Formula  Space group  Case  Method  Substitution energy [eV]
monoclinic GaAl₄As₃Sb₂  Cm  lead-for-aluminum substitution (next to 3 As and 1 Sb), substituted fraction x = 1/12  r²SCAN  1.74
monoclinic InGa₂P₃  Cm  germanium-for-phosphorus substitution (next to 3 Ga and 1 In), -3.6% biaxial strain in the (112̄0) plane (cubic {110}), 1 in 12 substituted  GGA-PBE  1.47